Computed values

We ran r2SCAN ΔSCF on a H–Na defect pair (H_i–Na_Sn) in α-tin(II) oxide in P4/nmm, tetragonal (charge 0, atom: Na with 4 O at 2.23 to 2.44 Å and 1 H at 2.34 Å, part of the defect) (remark: such values missed their lab check, which had only other elements) and found that its core-level Na 1s binding-energy shift (relative to Na on Sn's site at charge -1) is 0.30 eV, its initial-state part of the Na 1s shift (relative to Na on Sn's site at charge -1) is 0.31 eV and its final-state (screening) part of the Na 1s shift (relative to Na on Sn's site at charge -1) is -0.01 eV.